{"compound": "GdCu4Hg", "space_group": "F-43m", "system": "(311) surface", "method": "DFT-r2SCAN", "surface energy [J m-2]": 1.44}
{"compound": "Cs2Ge2S5", "space_group": "C2/c, No. 15", "system": "(130)-oriented surface", "method": "r²SCAN+rVV10", "surface energy [J m-2]": 0.27}